First-principles data

Calculations on HCOOH(ads) → COOH(ads) + H(ads) on Ru(10-15) at an O precoverage of 8.9 nm⁻² (1.35 nm² cell) with harmonic transition-state theory on r²SCAN+rVV10//rev-vdW-DF2 (remark: the same calculation in rev-vdW-DF2 missed its lab check on clean surfaces' barriers; the layer rearranges into a higher form than its reference, and a lower one may exist; the search may have missed a lower arrangement of the layer; any barrier to entering the layer is left out) yield a log10 of the reaction probability per collision from the gas (300 °C, if the layer doesn't block it) of -3.3.